compound & space group & system & measured & functional & remark & result \\
\hline
CoTeI & - & neutral Co vacancy in a sheet, 36-atom cell & - & r2SCAN & doubtful & IP 4.99 eV \\
(010) Al$_{5}$CuPtSr surface & Imm2 & thickness t = 10.9 Å & - & BEEF-vdW & - & electron work function 4.10 eV \\
InAgAu & P4/nmm & - & - & PBEsol & - & atomic volume 18.6 Å^3/atom \\
BiLa$_{7}$Sb$_{2}$N$_{2}$ & I4/mmm & F incorporated on the N sublattice, 10% F substitution & - & r2SCAN & - & a 5.031 Å; unit cell dimension c 26.92 Å; mean distance between the dopant and its 6 nearest neighbours 2.652 Å; atomic volume change ΔΩ/Ω$_{0}$ -0.222 % \\
(11-20) lithium metaantimonate surface & R-3c & thickness t = 7.8 Å & - & r2SCAN & - & conduction band minimum below the vacuum level 5.96 eV \\
Ta3W2Mo2P7 & P3m1 & - & - & HSE06 & - & density of states N(E) averaged over approximately E$_{F}$ ± 0.4 eV 0.283 states/eV per atom \\
(10-10) AgPd$_{2}$RhSc$_{4}$ surface & R-3m & thickness t = 5.3 Å & - & HSE06 & - & computed E$_{g}$ 0.00 eV \\
thortveitite (scandium pyrosilicate) & C2/m & In incorporated on the Si sublattice, 1-in-8 replacement & - & r2SCAN & - & substitutional energy 7.19 eV \\
AlGa$_{2}$As$_{3}$ & I-4m2 & Si incorporated on the Ga sublattice, -1.2% (001) epitaxial strain, dopant fraction 1/10 & - & PBEsol & - & a 3.963 Å; unit cell dimension c 17.30 Å; mean distance between the dopant and its 4 nearest neighbours 2.392 Å; atomic volume change ΔΩ/Ω$_{0}$ -0.011 % \\
SnPt$_{2}$Y$_{2}$ & P4/mbm & Fe incorporated on the Pt sublattice, 1-in-12 replacement & - & HSE06 & doubtful & substitutional energy 2.70 eV \\
PtSnTiS$_{6}$ & R3 & 2D sheet, 2-layer stack & - & r2SCAN+D3(BJ) & doubtful: the cells may differ in a second way, such as a distortion that only some of them made, so their differences needn't come from the stated change & IP 6.82 eV \\
AlW & - & thin (001)-oriented layer, film thickness ~11 Å & - & MS-B86bl & - & density of states N(E) averaged over approximately E$_{F}$ ± 0.2 eV 0.557 states/eV per atom \\
(11-20) NiZr$_{2}$AsP surface & P6$_{3}$/mmc & thickness t = 3.8 Å & - & PBEsol+DMFT & - & computed E$_{g}$ 0.00 eV \\
Ba$_{5}$SeS$_{3}$Te & Cm & - & - & PBE0 & doubtful: it includes the strain energy of another functional's geometry & ΔE$_{mix}$ vs. I4/m Ba$_{5}$Se$_{4}$Te and I4/m Ba$_{5}$S$_{4}$Te 2.708 meV/atom \\
Ga$_{4}$SbAs$_{3}$ & Cm & - & GaAs0.75Sb0.25 (alloy, F-43m): band gap 1.08 eV (film, 300 K, photoemission) & r2SCAN & - & computed E$_{g}$ 0.18 eV \\
(100) Sn$_{2}$Mg$_{2}$GeO$_{8}$ surface & C2/m & thickness t = 10.0 Å & - & HSE06 & - & conduction band minimum below the vacuum level 3.12 eV \\
La3CuO6 & P2/m & (110) surface, 6.3 Å film & - & MACE-MPA-0+D3(BJ) (machine-learned potential) & - & specific surface energy 0.91 J/m^2 \\
Ti3SiO8 & P2/m & Pd substituting for Si, 1 in 4 & - & HSE06 & doubtful: it includes the strain energy of another functional's geometry & substitutional energy 6.76 eV \\
Sn$_{6}$Fe$_{6}$Sc & P6/mmm & Bi incorporated on the Sn sublattice (site 3 of 3), 1-in-18 replacement & - & SevenNet-l3i5 (machine-learned potential) & - & substitutional energy 0.78 eV \\
In7N2P2Sb3 & R3m & - & - & r2SCAN & - & a 4.174 Å; unit cell dimension c 73.17 Å \\
ZnPt$_{2}$SrGe & I-4m2 & - & - & PET-OMAD-S (machine-learned potential) & - & B$_{0}$ 105 GPa \\
WNb$_{6}$C$_{2}$N$_{5}$ & P1 & - & - & r2SCAN+D3(BJ) & - & density of states N(E) averaged over approximately E$_{F}$ ± 0.4 eV 0.298 states/eV per atom \\
Pt$_{2}$CoRh & R-3m & - & - & PET-OMat-S (machine-learned potential) & - & atomic volume 14.2 Å^3/atom \\
(100) Al$_{2}$ZnPtY surface & I4mm & thickness t = 12.2 Å & - & r2SCAN+SOC & - & density of states N(E) averaged over approximately E$_{F}$ ± 0.2 eV 0.609 states/eV per atom \\
MnCuSrGe$_{2}$ & I-4m2 & - & - & HSE06 & - & density of states N(E) averaged over approximately E$_{F}$ ± 0.2 eV 0.163 states/eV per atom; spin polarization near E$_{F}$ 61.10 %; largest local spin magnetic moment μ$_{spin}$ 4.020 Bohr magnetons \\
SnHgAg$_{2}$Se$_{2}$Te$_{2}$ & Fmm2 & Bi incorporated on the Hg sublattice, 1-in-4 replacement & - & rev-vdW-DF2 & - & density of states N(E) averaged over approximately E$_{F}$ ± 0.4 eV 0.164 states/eV per atom \\
BiNbZr$_{3}$ & - & thin (001)-oriented layer, around 11 Å in thickness, indices relative to the ordered structure's axes, outermost Bi exchanged for As & - & rMS-RPBEl & - & computed E$_{g}$ 0.00 eV \\
Mn2Ru5RhGa4 & Cm & - & - & r2SCAN & not the ground state & atomic volume 13.4 Å^3/atom \\
(11-20) ZnCuIrSr surface & R3m & thickness t = 4.3 Å & - & r2SCAN+SOC & - & density of states N(E) averaged over approximately E$_{F}$ ± 0.2 eV 0.532 states/eV per atom \\
(101) Sn$_{2}$Rh surface & I4/mcm & thickness t = 10.6 Å & - & r2SCAN+SOC & - & electron work function 4.44 eV \\
(101) In$_{2}$Pt surface & I4/mcm & thickness t = 10.6 Å & - & AM05 & doubtful: it includes the strain energy of another functional's geometry & specific surface energy 0.96 J/m^2 \\
Cu$_{3}$Au$_{2}$Ni$_{4}$ & C2/m & - & - & HSE06 & - & density of states N(E) averaged over approximately E$_{F}$ ± 0.4 eV 0.272 states/eV per atom; spin polarization near E$_{F}$ -20.54 %; largest local spin magnetic moment μ$_{spin}$ 0.979 Bohr magnetons \\